Calculated properties

P<sub>4</sub>Si<sub>2</sub>W [No. 194] / r²SCAN+rVV10 with independent particles and HSE06's gap, at long wavelengths / static birefringence Δn (IPA) 0.464 / n(0) (IPA) 3.59
CdK<sub>4</sub>P<sub>2</sub> [No. 166] / r²SCAN+rVV10 with independent particles and r²SCAN+rVV10's gap, at long wavelengths / static birefringence Δn (IPA) 0.631 / n(0) (IPA) 2.35
CaCs<sub>2</sub>H<sub>6</sub>Pb [No. 123] / r²SCAN with independent particles and r²SCAN's gap, at long wavelengths / static birefringence Δn (IPA) 1.642 / n(0) (IPA) 3.34
As<sub>2</sub>CsCu<sub>3</sub>Na<sub>2</sub> [No. 166] / r²SCAN+rVV10 with independent particles and HSE06's gap, at long wavelengths / static birefringence Δn (IPA) 0.415 / n(0) (IPA) 3.06
Al<sub>2</sub>CaSe<sub>4</sub> [No. 66] / r²SCAN with independent particles and G0W0's gap, at long wavelengths / static birefringence Δn (IPA) 0.096 / n(0) (IPA) 2.25
Ca<sub>3</sub>SnTe<sub>4</sub> [No. 139] / r²SCAN+rVV10 with independent particles and HSE06's gap, at long wavelengths / static birefringence Δn (IPA) 0.638 / n(0) (IPA) 3.29
Mg3SnBr6Cl2 [P-3m1] / r²SCAN+rVV10 with independent particles and G0W0's gap, at long wavelengths / static birefringence Δn (IPA) 0.053 / n(0) (IPA) 1.88
ilmenite-type calcium metaplumbate / r²SCAN with independent particles and r²SCAN's gap, at long wavelengths / static birefringence Δn (IPA) 0.084 / n(0) (IPA) 2.17
K4TaSe4F [P-43m] / r²SCAN with independent particles and HSE06's gap, at long wavelengths / static birefringence Δn (IPA) 0.000 / n(0) (IPA) 1.95
As<sub>8</sub>O<sub>11</sub> [No. 2] / r²SCAN with independent particles and G0W0's gap, at long wavelengths / static birefringence Δn (IPA) 0.089 / n(0) (IPA) 1.89
BaNaP [No. 129] / r²SCAN+rVV10 with independent particles and HSE06's gap, at long wavelengths / static birefringence Δn (IPA) 0.076 / n(0) (IPA) 2.75
Hg<sub>2</sub>Mo<sub>2</sub>O<sub>7</sub> [No. 2] / r²SCAN with independent particles and HSE06's gap, at long wavelengths / static birefringence Δn (IPA) 0.300 / n(0) (IPA) 2.21
KO<sub>6</sub>Te<sub>2</sub>Y [No. 62] / r²SCAN with independent particles and HSE06's gap, at long wavelengths / static birefringence Δn (IPA) 0.095 / n(0) (IPA) 1.86
thallous chloroplatinate [No. 225] / r²SCAN+rVV10 with independent particles and r²SCAN+rVV10's gap, at long wavelengths / static birefringence Δn (IPA) 0.000 / n(0) (IPA) 2.28
CaS<sub>4</sub>SiSn [No. 62] / r²SCAN+rVV10 with independent particles and HSE06's gap, at long wavelengths / static birefringence Δn (IPA) 0.025 / n(0) (IPA) 2.41
O<sub>6</sub>SnSr<sub>2</sub>Ti [No. 14] / r²SCAN with independent particles and G0W0's gap, at long wavelengths / static birefringence Δn (IPA) 0.010 / n(0) (IPA) 2.00